Computed values

[rVV10] C₇H₅NO₅ [P1̄]: formation enthalpy = -0.48 eV atom⁻¹
[mTASK] In3Ga5C6 [Pm]: density of states within about 0.4 eV of the Fermi energy = 0.044 states/eV per atom